Simulation summary

low-density amorphous InGaZnO4 (5.24 g/cm³), O atom (bonded to 1 In and 2 Ga; 3.42 Å from the defect) at an O vacancy holding two H (charge 0; as two H on metals; the missing O was bonded to 2 Ga and 1 Zn; nearest metals Zn at 1.7 Å, Ga at 2.0 Å, Ga at 2.7 Å, Zn at 2.8 Å and Zn at 3.5 Å) | LAK on r2SCAN geometries (remark: such values missed their lab check; a learned potential made the glass; includes a lasting rearrangement of the glass) | quadrupole coupling C_Q of ¹⁷O: 5.37 MHz